First-principles data

We ran B2GP-PLYP-D3(BJ)//ωB97X-D3(BJ) on the gas-phase dissociative electron attachment e⁻ + SeMe(NHtBu) → SeMe⁻ + NHtBu (remark: not checked against measurements) and found that its 0 K thermochemical threshold energy is 0.62 eV.

When the gas-phase ion-pair formation e⁻ + GeMe(NMe2) → GeMe⁻ + NMe2⁺ (rearranged) + e⁻ is calculated with ωB97M-V//ωB97X-D3(BJ) (remark: not checked against measurements), the 0 K thermochemical threshold energy is 8.29 eV.

We ran PBE0-D3(BJ)//ωB97X-D3(BJ) on the gas-phase ion-pair formation e⁻ + W(CO)4(NCMe) → W(CO)3(NCMe)⁻ (rearranged) + CO⁺ + e⁻ (NCMe: acetonitrile) (remark: not checked against measurements) and found that its 0 K thermochemical threshold energy is 13.84 eV.

When the gas-phase dissociative ionization e⁻ + MoCpH(CO) → MoCpH⁺ + CO + 2 e⁻ is calculated with CCSD(T)//ωB97X-D3(BJ) (remark: not checked against measurements; some of this molecule's thresholds have a large triples correction), the 0 K thermochemical threshold energy is 8.26 eV.

When the gas-phase dissociative electron attachment e⁻ + AsH(NEtMe)2 → AsH(NEtMe)⁻ + NEtMe is calculated with CCSD(T)//ωB97X-D3(BJ) (remark: not checked against measurements), the 0 K thermochemical threshold energy is 1.38 eV.

When the gas-phase dissociative electron attachment e⁻ + NbF5(NCMe) → NbF4(NCMe) + F⁻ (NCMe: acetonitrile) is calculated with ωB97M-V//ωB97X-D3(BJ) (remark: not checked against measurements), the 0 K thermochemical threshold energy is 1.91 eV.

We ran ωB97M-V//ωB97X-D3(BJ) on the gas-phase ion-pair formation e⁻ + Ti(C5Me5)H3 → TiH3⁻ + C5Me5⁺ + e⁻ (remark: not checked against measurements) and found that its 0 K thermochemical threshold energy is 9.43 eV.

We ran ωB97M-V//ωB97X-D3(BJ) on the gas-phase dissociative electron attachment e⁻ + Co(MeCp)(C4H6) → Co(MeCp)⁻ + 1,3-C4H6 (ligand: butadiene) (remark: not checked against measurements) and found that its 0 K thermochemical threshold energy is 1.64 eV.

We ran ωB97M-V//ωB97X-D3(BJ) on the gas-phase dissociative ionization e⁻ + Cr(CO)5(CNMe) → Cr(CO)4(CNMe) + CO⁺ + 2 e⁻ (CNMe: methyl isocyanide) and found that its 0 K thermochemical threshold energy is 15.83 eV.

When the gas-phase dissociative ionization e⁻ + MoO2(NH2)(iPr-amd) → MoO(NH2)(iPr-amd)⁺ + O + 2 e⁻ (iPr-amd: N,N'-diisopropylacetamidinato) is calculated with ωB97M-V//ωB97X-D3(BJ) (remark: not checked against measurements), the 0 K thermochemical threshold energy is 11.46 eV.

We ran CCSD(T)//ωB97X-D3(BJ) on the gas-phase dissociative ionization e⁻ + TiCl2(NEtMe) → TiCl(NEtMe)⁺ + Cl + 2 e⁻ (remark: not checked against measurements) and found that its 0 K thermochemical threshold energy is 11.23 eV.

When the gas-phase ion-pair formation e⁻ + SbH2(OtBu) → SbH2⁻ + OtBu⁺ (rearranged) + e⁻ is calculated with r2SCAN-D4//ωB97X-D3(BJ) (remark: not checked against measurements), the 0 K thermochemical threshold energy is 7.18 eV.